First-principles data

r2SCAN shifted to the HSE06 gap gives elpasolite-type N2H8NaGaF6 a long-wavelength index of refraction of 1.42, an electronic dielectric constant of 2.03, an optical constant n at 589 nm of 1.43, an Abbe number (ν_d) of 100, a direct absorption edge (α = 1 μm⁻¹) of 8.74 eV and a calculated absorption edge offset above E_g of 0.30 eV.

r2SCAN shifted to the HSE06 gap gives Tl2GeBr2F2 [I4/mmm] a long-wavelength index of refraction of 2.23, an electronic dielectric constant of 4.95, an optical constant n at 589 nm of 2.35, a double refraction at long wavelengths of 0.190, an optical birefringence at 589 nm of 0.249 and an Abbe number (ν_d) of 13.